Calculated properties

## Mn2FeGe [F-43m], (111) face
r2SCAN results
specific surface energy: 1.7 J m-2

## CoScTe [F-43m], (111) face, no spin
r2SCAN results
remark: may be polar
specific surface energy: 1.4 J m-2

## Si2BP [I-42d], (114) surface
r2SCAN results
remark: may be polar
specific surface energy: 1.8 J m-2

## Zr3Tl2C2 [P63/mmc], (0001) surface
PBEsol results
specific surface energy: 0.7 J m-2

## Ba6Mg7F26 [Immm], (123) face
r²SCAN+rVV10 results
specific surface energy: 0.7 J m-2

## Ba3Nb9O14Br [P4mm], (001) face
r2SCAN results
specific surface energy: 0.2 J m-2

## BaLaNiPaO6 [Pc], (11-1) face
r²SCAN+U results
specific surface energy: 1.0 J m-2

## Li3B13N13 [Pm], (101) surface
r²SCAN+rVV10 results
specific surface energy: 0.3 J m-2

## Gd2Si2O7 [P21/c], (010) surface
r2SCAN results
specific surface energy: 0.9 J m-2

## NaLi6Pb8Cl24 [P-1], (01-1) face
r2SCAN results
specific surface energy: 0.2 J m-2

## Ta2C3 [I-43d], (211) face
r2SCAN results
remark: perhaps lowered by a distortion
specific surface energy: 1.1 J m-2

## Sc2Mo3O12 [P-421m], (101) surface
r2SCAN results
specific surface energy: 0.4 J m-2

## MgCr3N4 [P21/m], (012) surface
r2SCAN results
specific surface energy: 1.3 J m-2

## W2RuN [P63/mmc], (20-21) face
r2SCAN results
remark: perhaps lowered by a distortion
specific surface energy: 2.4 J m-2

## Ba2WO5 [Pnma], (100) surface
r2SCAN results
specific surface energy: 0.6 J m-2

## BaCaSiO4 [Pnma], (010) surface
r2SCAN results
specific surface energy: 1.0 J m-2